First-principles data

Crystal  Space group  Case  Method  Remark  Result
MgZnSe2  P-4m2  Mo on Mg's site, an ordered alloy  r2SCAN+rVV10  the spin is unsure  no. of unpaired electrons for defect charge +2 2; no. of unpaired electrons for defect charge +1 3; no. of unpaired electrons for defect charge -1 5; local magnetic moment on the Mo atom in charge state +2, within its PAW sphere 1.66 μ_B; local magnetic moment on the Mo atom in charge state +1, within its PAW sphere 2.42 μ_B; local magnetic moment on the Mo atom in charge state -1, within its PAW sphere 3.64 μ_B
surface reaction SiHCl3_ad → SiCl3_ad + H_ad on Si-terminated WSi2(112) (tetragonal phase) in the presence of 12.9 coadsorbed O per nm²  -  1.24 nm² surface supercell  RPBE//rev-vdW-DF2  the surface itself rearranges; may include a further rebuilding of the surface; the reactant is unbound in this method, so this means little  forward activation barrier from the adsorbed reactant 1.56 eV
a-InGaZnO (In:Ga:Zn = 1:4:1)  -  Ga atom (bonded to 4 O; 3.80 Å from the defect) at an O vacancy holding one H (charge +1; as H on metal; the missing O was bonded to 1 In, 1 Ga and 1 Zn; nearest metals Ga at 1.9 Å, In at 2.1 Å, Zn at 2.2 Å, Ga at 3.5 Å and Zn at 3.6 Å)  r²SCAN  such values missed their lab check; a learned potential made the glass  gallium-71 quadrupolar coupling C_Q 20.4 MHz; η_Q 0.51
beta-N4Si3  P63/m  hafnium incorporated on the silicon sublattice, charge state -2, free-carrier scattering neglected, defect concentration 1 × 10²⁰ cm⁻³, directionally averaged  r2SCAN + T-matrix and Boltzmann transport  this method missed its lab check on dopants that give free carriers; the defect's scattering is probably a little low; this method makes the pure crystal's conductivity far too high  lattice thermal conductivity at 300 K with defect scattering from force-constant changes only 76.8 W/(m·K)
Ta  Im-3m  diffusion of interstitial boron  PBEsol + harmonic transition-state theory on rescaled r2SCAN geometries and vibrations  the same calculation in r2SCAN missed its lab check on diffusivities  log10 of the diffusion coefficient in m²/s at 100 °C -20.2; log10 of the diffusion coefficient in m²/s at 400 °C -14.1; log10 of the diffusion coefficient in m²/s at 800 °C -11.3; Arrhenius activation energy E_a of diffusion at 400 °C 1.01 eV; log10 of the diffusion pre-exponential factor D_0 (m²/s) at 400 °C -6.5
diffusion of the Ti self-interstitial along the Σ13 (510)[001] symmetric tilt grain boundary in rock-salt TiN  -  -  RPBE  not checked against measurements  segregation energy relative to the same defect in bulk TiN (negative = favourable) -8.05 eV
Sc(Me-amd)3 adsorbed on Al/Sc-terminated Al3Sc(111) precovered with 15.3 Al per nm²  -  2.03 nm² cell, Me-amd: N,N'-dimethylacetamidinate  r2SCAN+rVV10//rev-vdW-DF2  the same calculation in rev-vdW-DF2 missed its lab check on clean surfaces; the surface itself rearranges; the layer rearranges into a higher form than its reference, and a lower one may exist  adsorption energy, with more negative values meaning stronger binding -2.98 eV
θ-Al2O3  C2/m  missing aluminum atom neighboring nitrogen incorporated on the oxygen sublattice, charge -1, spin 1/2, on the Al site with 4 O at a mean 1.77 Å and the O site with 3 Al at a mean 1.79 Å, about C1 symmetry, nucleus: Al with 3 O at 1.74 to 1.78 Å and 1 N at 1.89 Å, 1.89 Å from the atom with the most spin  PBEsol on HSE06 geometries  this charge is never the stable one  ²⁷Al quadrupolar coupling constant 11.0 MHz; integrated spin magnetization in the atom's Voronoi volume 0.010 electrons
C  Fd-3m  tin at a substitutional site neighboring nitrogen at a substitutional site, charge 0, spin 1/2, about Cs symmetry, nucleus: C with 4 C at 1.49 to 1.56 Å, 1.49 Å from the atom with the most spin, mean of 2 alike  DD-PBE0 on HSE06 geometries  -  isotropic ¹³C hyperfine coupling constant -23.5 MHz; dipolar part of the ¹³C hyperfine interaction, (A∥ − A_iso)/2 1.24 MHz; integrated spin magnetization in the atom's Voronoi volume 0.002 electrons
isolated Al adatom on Ru(10-10)  -  -  GGA-PBEsol  the same calculation in r2SCAN+rVV10 missed its lab check on metal adatoms  adatom binding energy relative to the free atom (negative = bound) -5.044 eV
Ga-Zn-O in the amorphous phase (Ga:Zn at. ratio 1:2)  -  Zn atom (neighbours O at 1.90, 1.95 and 2.01 Å; H at 1.66 Å; nearest metal Zn at 2.81 Å; 1.66 Å from the defect) at an O vacancy holding one H (charge -1; as H on metal; the missing O was bonded to 4 Zn; nearest metals Zn at 1.7 Å, Zn at 2.0 Å, Zn at 2.3 Å, Zn at 2.7 Å and Zn at 3.3 Å)  LAK ΔSCF on r2SCAN geometries  not checked against measurements; a learned potential made the glass; it may ionize in a larger cell; metals trap two of the electrons, and in HSE06 such forms are almost never as stable as charge +1; includes a lasting rearrangement of the glass; without the cell's charged background, about 0.2 eV higher per unit of positive charge  Zn 2p binding energy relative to the average for zinc in the defect-free film 0.24 eV
a-InGaZnO (In:Ga:Zn = 1:2:1)  -  O atom (bonded to 2 Ga and 1 Zn; 3.22 Å from the defect) at an O vacancy holding one H (charge -1; as H on metal; the missing O was bonded to 1 In and 2 Ga; nearest metals Ga at 1.9 Å, Ga at 1.9 Å, Zn at 3.0 Å, Ga at 3.1 Å and Ga at 3.2 Å)  HSE06 on r2SCAN geometries  such values missed their lab check; a learned potential made the glass; it may ionize in a larger cell; metals trap two of the electrons, and in HSE06 such forms are almost never as stable as charge +1; includes a lasting rearrangement of the glass  C_Q (e²qQ/h) of ¹⁷O -5.18 MHz
AlAs8Ga7  F-43m  ruthenium interstitial, alloy with ordered site occupancies  DD-RSH-CAM  a lower state may be missing; this method missed its lab check on levels  ZPL of the conduction-band-to-defect transition (initial charge state +1) 1.13 eV; E_rel (e⁻ capture at q = +1) 0.16 eV; average phonon energy for electron capture in charge state +1 24 meV; HR factor S, lower limit (e⁻ capture, charge state +1) 6.8; classical activation energy for non-radiative electron capture by a centre of charge +1 1.45 eV; emission peak energy for radiative electron capture in charge state +1 0.97 eV
a-InGaZnO (In:Ga:Zn = 1:1:4)  -  O atom (bonded to 1 In and 3 Zn; 3.97 Å from the defect) at interstitial H (charge -1; as a hydroxyl; nearest metals Zn at 2.5 Å, Zn at 2.5 Å, Zn at 2.5 Å, Zn at 2.8 Å and Ga at 3.2 Å)  LAK on r2SCAN geometries  such values missed their lab check; a learned potential made the glass; it may ionize in a larger cell; metals trap two of the electrons, and in HSE06 such forms are almost never as stable as charge +1  C_Q (e²qQ/h) of ¹⁷O -2.26 MHz
bare Cu(111)  -  C atom (in C2H5; bonded to 3 H and C; one of 2 alike) of the adsorbed product of the step ZnEt* → Zn* + Et* (earlier: ZnEt2 dissociates at its bond to Et), coverage 1.14 per nm²  RPBE ΔSCF on r2SCAN+rVV10 geometries  not checked against measurements; the product may have lower forms  ΔBE (C 1s, adsorbate-free surface WF added) vs. C bonded to 3 H and C in DEZn gas -1.28 eV
diamond cubic Si  Fd-3m  S on Si's site next to Sn on Si's site, charge +1, spin 1/2, about C3v symmetry, nucleus: Si with 4 Si at 2.36 Å, 5.85 Å from the atom with the most spin, mean of 3 alike  HSE  probably depends on the cell's size; the isotropic part lacks core polarization  ²⁹Si isotropic hyperfine coupling constant -13.3 MHz; silicon-29 dipolar hyperfine coupling constant (A∥ − A_iso)/2 -0.34 MHz
the gas-phase dissociative electron attachment e⁻ + P(iPr)3 → P(iPr)2⁻ + iPr  -  -  B2GP-PLYP-D3(BJ)//ωB97X-D3(BJ)  not checked against measurements  0 K thermochemical threshold energy 1.85 eV
the reaction CH2* → CH* + H* on Al/Cu-terminated θ-CuAl2(101)  -  -  optB88-vdW//rev-vdW-DF2  not checked against measurements  reaction energy with each species adsorbed separately 0.29 eV
reaction (Cp)* → cyclo[CCHCHCHCH]* + H* on Si-terminated NiSi2(111) precovered with 15.6 Si per nm²  -  1.15 nm² surface supercell  RPBE//rev-vdW-DF2  the barrier may be too high, as the path starts above the reactants' lowest state; the surface itself rearranges  ΔE_TS relative to the clean surface (gas-phase reference for both) 0.21 eV
Co/Si-terminated CoSi2(110) with adsorbed SiI3CH2CHCH2  -  -  optB88-vdW//rev-vdW-DF2  the same calculation in rev-vdW-DF2 missed its lab check  adsorption energy, with more negative values meaning stronger binding -1.83 eV; formation energy (gas-phase reference states: CH4, SiH4, HI, H2) -1.12 eV
clean InSb (110) facet  -  reaction Si2H6(g) → SiH3* + SiH3* (dissociative adsorption; SiH3 goes to the In atom and SiH3 to the Sb atom) at two bonded surface atoms (bare In and bare Sb), surface cell area 1.80 nm²  RPBE//r2SCAN+rVV10  r2SCAN+rVV10 missed its lab check on barriers  transition-state energy relative to the adsorbed state 1.47 eV; ΔE‡ measured from the infinitely separated reactants 1.68 eV; reverse barrier 1.60 eV; overall activation energy, largest rise from any state to a later one 1.68 eV
a-InGaZnO (In:Ga:Zn = 10:1:1)  -  O atom (bonded to 3 In at 2.04 to 2.23 Å), undefected host, quenched structure no. 7  r2SCAN with semicore states  such values missed their lab check; a learned potential made the glass  C_Q (e²qQ/h) of ¹⁷O 5.71 MHz
GaSb (F-43m) with Ca on 3.12% of the Ga sites (5.5×10²⁰ cm⁻³)  -  periodic array of neutral dopants, at the undoped r2SCAN+rVV10 lattice, site symmetry 3m  r²SCAN  another form is close in energy, and other methods may prefer it  average relative lattice constant change expected on relaxing the supercell 0.132 %; Δa/a per unit doping concentration 2.40 Å3
Si-Si back-bond oxidation of edge SiH2-Si on an H-saturated Si10 cluster mimicking a (100) silicon face, by H2O2 and HF in water  -  +3 explicit H2O, [preassociated etchant] = 1 M, one-step oxidation  LC-ωPBE-D3(BJ)/SMD//B3LYP-D4  this method missed its lab check; the change with temperature is unreliable  log₁₀(k_TST/s⁻¹) per bond (80 °C, [preassociated etchant] = 1 M) -9.7